Calculated properties

A neutral vacant Pd site (Va$_{Pd}$) in Pd1 Te4 [#2] (30-atom cell, Pd-rich) was studied in DFT-LDA (remark: doubtful: it includes the strain energy of another functional's geometry), where its E$_{form}$ equals 1.69 eV.